According to r2SCAN meta-GGA, cubic CaAlAg$_4$ [#216] has an electronic density of states near the Fermi level (within about 0.2 eV) of 0.417 states/eV per atom, an unscreened plasma energy averaged over polarisation directions of 5.261 eV and a ρ$_{0λ}$ averaged over transport directions of 12.62 10⁻¹⁶ Ω m².
According to DFT (PBEsol), tetragonal WAg [#129] has an electronic density of states near the Fermi level (within about 0.2 eV) of 0.393 states/eV per atom.